DFT results

Compound & Symmetry & System & Functional & Remark & Result \\
\hline
gas-phase DEA reaction MoO$_{2}$Cl$_{2}$ + e⁻ → MoOCl$_{2}$ + O⁻ & - & - & CCSD(T)//ωB97X-D3(BJ) & not checked against measurements; some of this molecule's thresholds have a large triples correction & thermodynamic threshold energy at 0 K 4.78 eV \\
gas-phase DI channel e⁻ + BH$_{2}$Br → 2e⁻ + BH$_{2}$⁺ + Br & - & - & r²SCAN-D4//ωB97X-D3(BJ) & not checked against measurements & thermodynamic threshold energy at 0 K 13.04 eV \\
gas-phase ion-pair process e⁻ + RuH(PF$_{3}$)$_{3}$ → RuH(PF$_{3}$)$_{2}$⁺ + PF$_{3}$⁻ + e⁻ & - & - & r²SCAN-D4//ωB97X-D3(BJ) & not checked against measurements & thermodynamic threshold energy at 0 K 9.06 eV \\
tetragonal BaMgSi & P4/nmm & structure optimized with r2SCAN & r²SCAN + Boltzmann transport with a constant mean free path & this method missed its lab check; its Fermi surface is small, so slight doping could change this greatly; the mean Hall coefficient's sign depends on the scattering that is assumed; the bands' parts of the mean Hall coefficient nearly cancel, so unequal scattering could change even its sign; so anisotropic that a polycrystal's value can lie far from the mean & ordinary Hall coefficient for B ∥ a and ω$_{cτ}$ ≪ 1 at 295 K (R$_{H}$ < 0 for electrons) -14.8 ×10⁻¹⁰ m³/C; ordinary Hall resistivity per unit field ρ$_{H}$/B at 295 K for weak B along c (negative for electron-like conduction) 36.2 ×10⁻¹⁰ m³/C; ordinary Hall coefficient R$_{0}$ in the weak-field limit at 295 K, averaged over directions (negative for electron-like carriers) 2.22 ×10⁻¹⁰ m³/C \\
amorphous Si$_{3}$N$_{4}$ with 4.3 NH$_{2}$ and 4.3 NH per 100 Å² of surface & - & reaction [C2H3O2]* + RuCpEt(CO)2 → [C2H3O2]Ru(C5H5)Et(CO)* + CO (RuCpEt(CO)2 = dicarbonyl(cyclopentadienyl)(ethyl)ruthenium) at a full inhibitor layer of acetic acid (bound by AcOH + NH2* → C2H3O2* + NH3; 4.3 per nm²), less one molecule per cell,, in-plane cell area 1.16 nm² & ωB97M-V//r²SCAN+rVV10 & not checked against measurements; its edge-sharing tetrahedra may be unusually reactive; one patch of a glass that a learned potential made; the slab has a lower form & adsorbed-product state energy with respect to the isolated reactants 0.65 eV; ΔE, separated reactants → separated products 0.90 eV \\
the reaction WO2I2* → WO2I* + I* on Si-terminated tetragonal WSi2(112) & - & - & rev-vdW-DF2 & this method missed its lab check; the surface itself rearranges; the saddle is mainly another motion than the bond's breaking & barrier height from the adsorbed reactant to the transition state 0.14 eV \\
a free-standing (-111) film of 6 cation layers cut from monoclinic (P21/c) HfO2 & - & bare, doped with 2 N for O and 1 O vacancy per 44 Å² cell, dopants in the outermost cation layer & r²SCAN+rVV10 & this method missed its lab check & segregation energy E$_{seg}$ relative to the slab center (negative = favorable) -0.593 eV per N \\
hydroxylated α-cristobalite SiO$_{2}$(101) with 4.9 single silanols per nm² & - & etch step (*NH)3SiF + HF(g) + H2O(g) → (*NH)2SiF2 + *NH2 + H2O(g) (HF breaking the Si-N back bond, with H2O as the proton's relay; NH in place of three of the site's O neighbours), 1.63 nm² slab cell & r²SCAN+rVV10 & this method missed its lab check on barriers; a lower path may exist & E(TS) − E(adsorbed state) 1.22 eV; transition-state energy relative to the separated reactants -0.11 eV; reverse barrier from an intermediate 1.13 eV \\
MoP & P-6m2 & interstitial H, most stable site, H next to 3 Mo, H taken from H2 gas & RPBE on rescaled r²SCAN geometries & not checked against measurements & heat of solution without zero-point correction 0.67 eV; solution energy including r2SCAN zero-point energy 0.75 eV \\
amorphous Ta2O5 & - & one Ar atom, at one cell's bottleneck, in a ring of 5 Ta and 5 O atoms, centred 1.9 Å from the nearest atom of the undisturbed glass, closest contact Ar to O 2.65 Å & r²SCAN+rVV10 & not checked against measurements; a learned potential made the glass & permeation energy barrier ΔE$_{perm}$ (top of the easiest pathway through the glass, with the free gas as zero) 1.49 eV; activation energy for diffusion, from the most stable site to the top of the easiest path through the glass 1.52 eV; change in the permeation barrier due to zero-point motion 0.03 eV \\
a-InGaZnO$_{4}$ & - & O atom (bonded to 3 In and 1 Ga at 1.91 to 2.22 Å), defect-free quenched configuration #4 & LAK on r²SCAN geometries & such values missed their lab check; a learned potential made the glass & ¹⁷O quadrupole coupling constant (C_Q) 1.83 MHz \\
Br-substituted SnO$_{2}$ (P42/mnm, O-site dopant fraction x = 3.12%, N_Br = 1.7×10²¹ cm⁻³) & - & periodic array of neutral dopants, at the undoped r2SCAN lattice, site symmetry m, no spin-orbit coupling & TASK on r²SCAN geometries & not checked against measurements; another form is close in energy, and other methods may prefer it & E$_{F}$ relative to the CB edge (undoped host, rigid bands, equal number of added electrons) 1.494 eV; rigid-band DOS at E$_{F}$ of the host at the same n-type carrier concentration 2.3e+21 per eV per cm³ \\
dissociative ionization of gaseous Zn(NH$_{2}$)$_{2}$ by electron impact to give Zn(NH$_{2}$) + NH$_{2}$⁺ + 2 e⁻ & - & - & CCSD(T)//ωB97X-D3(BJ) & not checked against measurements & thermodynamic threshold energy at 0 K 14.90 eV \\
bare (110) face of tungsten & - & SiH2I2 adsorbed, 10 Pa gas pressure, 1.13 nm² cell & transition-state theory on optB88-vdW//r²SCAN+rVV10 & not checked against measurements; a lower, reacted state exists & common logarithm of the fraction of sites occupied by the intact molecule at equilibrium at 250 °C, disregarding reactions 0.0 \\
gas-phase reaction TeMe(CF3) → TeMe + CF3 & - & - & a collision-limit estimate on ωB97M(2)//PBE0-D3(BJ) & not checked against measurements; spin-orbit coupling is treated only roughly & log10(k∞,max/s⁻¹) at 200 °C -6.4; log10(k∞,max/s⁻¹) at 300 °C -2.1; log10(k∞,max/s⁻¹) at 400 °C 0.9 \\
a-In–Ga–Zn–O with cation ratio In:Ga:Zn = 1:3:2 & - & Zn atom (neighbours O at 2.00, 2.06, 2.13 and 2.17 Å; H at 1.85 Å; nearest metal Ga at 3.01 Å; 1.85 Å from the defect) at interstitial H (charge 0; as H on metal; nearest metals Zn at 1.9 Å, Zn at 2.5 Å, Ga at 2.5 Å, Zn at 2.7 Å and Ga at 3.0 Å) & HSE06 on r²SCAN geometries & a learned potential made the glass; the structure isn't a minimum in HSE06; this form is never the stable one in HSE06 & s-projected atomic spin population (PAW sphere) -0.002 electrons; atomic p spin population (PAW sphere) 0.016 electrons; on-site d spin population (PAW sphere) 0.039 electrons \\
Mo(NH$_{3}$)F$_{4}$* → Mo(NH$_{2}$)F$_{4}$* + H* on the Mo/N-terminated β-Mo$_{2}$N(001) surface & - & - & RPBE//rev-vdW-DF2 & - & barrier height from the adsorbed reactant to the transition state 1.18 eV \\
a-In–Ga–Zn–O with cation ratio In:Ga:Zn = 1:3:6 & - & O atom (bonded to 1 In, 1 Ga and 1 Zn; to 1 In, 1 Ga and 2 Zn without the defect; 3.54 Å from the defect) at an O vacancy (charge 0; the missing O was bonded to 4 Zn; nearest metals Zn at 1.6 Å, Zn at 1.7 Å, Zn at 1.8 Å, Zn at 1.9 Å and Zn at 2.7 Å) & DFT-r2SCAN & such values missed their lab check; a learned potential made the glass & ¹⁷O quadrupole coupling constant (C_Q) 3.42 MHz; η$_{Q}$ 0.44 \\
the gas-phase dissociation CHFBr2 → CHBr2 + F & - & - & B2GP-PLYP-D3(BJ)//ωB97X-D3(BJ) & not checked against measurements & bond strength (BDE, 0 K) 4.50 eV \\
4H-silicon carbide & - & nearest-neighbor H$_\text{i}$–O$_\text{i}$ pair, 4H polytype, charge 0, spin 1/2, about C1 symmetry, nucleus: Si with 3 C at 1.83 to 1.89 Å and 1 O at 1.87 Å, with the most spin & DFT-HSE06 & this charge is never the stable one; the isotropic part lacks core polarization & ²⁹Si principal hyperfine coupling constant (smallest in magnitude) -14.5 MHz; intermediate-magnitude principal value of the ²⁹Si hyperfine tensor -14.7 MHz; largest-magnitude principal value of the ²⁹Si hyperfine tensor -90.7 MHz \\
CH3 adsorbed on hydroxylated α-Al2O3(0001), with 15.3 bridging OH per nm² & - & coverage 0.73 per nm², intact & HSE06-D3//r²SCAN+rVV10 & not checked against measurements & E$_{slab}$+ads − E$_{slab}$ − E$_{ads}$,free -0.23 eV \\
surface reaction CH$_{3}$CHC(O)CHCHCCH(ads) + O(ads) → CH$_{2}$CHC(O)CHCHCCH(ads) + OH(ads) on Mo(110) & - & - & optB88-vdW//rev-vdW-DF2 & the same calculation in rev-vdW-DF2 missed its lab check & activation energy relative to the separately adsorbed reactants 1.43 eV \\
single gas-phase pair of neutral Na and Cs atoms & - & head-on approach along the lowest potential curve found, at the stated c.m. energy & scalar-relativistic Hartree-Fock & not checked against measurements & minimum interatomic separation R$_{min}$ in a collision at 1000 eV 0.527 Å \\
solid Bi(iPr)3 & - & molecular crystal, space group Pc, 2 formula units per primitive cell & r²SCAN-D4//rev-vdW-DF2 & the same calculation in rev-vdW-DF2 missed its lab check on differences between like compounds & static energy of sublimation ΔE$_{sub}$, phonons and molecular vibrations excluded 75.5 kJ/mol; enthalpy of sublimation at 298 K, estimated as the static sublimation energy minus 2RT 70.5 kJ/mol; DFT-D4 dispersion term in the electronic sublimation energy 51.7 kJ/mol \\
zincite (zinc oxide) & - & point defect Hf$_\text{Zn}$, q = +2, defect density 1×10²⁰ cm⁻³, without phonon-carrier scattering, orientational average & r²SCAN + T-matrix and Boltzmann transport & this method missed its lab check on dopants that give free carriers; the defect's scattering is probably a little low; the change in the bonds probably reaches beyond the atoms calculated & lattice thermal conductivity κ$_{L}$ at 200 K 33.6 W/mK; lattice thermal conductivity κ$_{L}$ at 400 K 19.7 W/mK; lattice thermal conductivity κ$_{L}$ at 600 K 13.7 W/mK \\
Nd-doped wurtzite AlN with Nd on 16.7% of cation sites & - & relaxed lattice parameters and positions (zero stress), one Al$_{40}$Nd$_{8}$N$_{48}$ SQS, no configurational averaging & DFT-PBEsol & not checked against measurements & cell parameter a 3.244 Å; c 5.149 Å \\
porous organosilicate glass (SiCOH) with a CH3:Si ratio of 2:3 (Si$_{27}$C$_{18}$O$_{45}$H$_{54}$ model) & - & one Ne atom, at the minimum-energy site of one simulation cell, centre 2.98 Å from the closest atom of the guest-free glass, closest contact Ne···H = 2.98 Å & r²SCAN+rVV10 & not checked against measurements; the glass is a bond-switching model & dissolution energy (referenced to the free gas, negative if favorable) -0.10 eV; zero-point energy correction to the solution energy 0.01 eV \\
a 5-atom Ru cluster on θ-TaN(0001), with a full layer of NH in the places of the next N & - & unreacted with the surface & DFT-PBEsol & the same calculation in r2SCAN+rVV10 missed its lab check; an idealized termination & energy of the heaped or upright form less the flat-lying form -5.25 eV \\
Zn_Ga substitutional defect at the 180° DW on (10$\bar{1}$0) in wz-GaN & - & IDB* zigzag wall, q = -1, 99 Å² of wall per defect, wall kept planar as it moves & r²SCAN+rVV10 & not checked against measurements; uncorrected for its images' field, which can attract the wall & energy barrier for the domain wall to step through the defect in the easier direction 3.404 eV; migration barrier for the domain-wall step through the defect, harder direction 3.593 eV; overall migration barrier of the domain wall past the defect in the easier direction 3.572 eV; overall DW propagation barrier across the defect site (harder direction) 3.593 eV \\
the gas-phase dissociative electron attachment e⁻ + BF(NH2) → B(NH2) + F⁻ & - & - & CCSD(T)//ωB97X-D3(BJ) & not checked against measurements & thermodynamic threshold energy at 0 K 2.12 eV \\
conversion of adsorbed Al(CH3)2 and adsorbed TiI4 into adsorbed Al(CH3)2I and adsorbed TiI3 on Al-terminated Al3Ti(110) & - & - & harmonic transition-state theory on rev-vdW-DF2 & this method missed its lab check on barriers; an adsorbate has partly split; the saddle is only one stage's, and another may be higher; DFT didn't follow the whole path; further bonds break past the saddle & lg(k$_{rev}$/s⁻¹) at 300 °C, site-normalised, unit coverages 9.8 \\
gaseous Ru(EtCp)(dmpd) & - & 10 Pa in 100 Pa of N2, dmpd: 2,4-dimethylpentadienyl & unimolecular rate theory on PBE0-D3(BJ) & the same calculation in ωB97M-V missed its lab check on main-group rates & upper-limit log10 k$_{tot}$ (k$_{tot}$ in s⁻¹), single-step unimolecular dissociation, all channels, 100 °C -26.7; upper-limit log10 k$_{tot}$ (k$_{tot}$ in s⁻¹), single-step unimolecular dissociation, all channels, 200 °C -16.9; upper-limit log10 k$_{tot}$ (k$_{tot}$ in s⁻¹), single-step unimolecular dissociation, all channels, 300 °C -10.5; upper-limit log10 k$_{tot}$ (k$_{tot}$ in s⁻¹), single-step unimolecular dissociation, all channels, 400 °C -6.1; temperature at which the maximum estimate of the total one-step unimolecular dissociation rate reaches 0.01 s⁻¹ 525 °C \\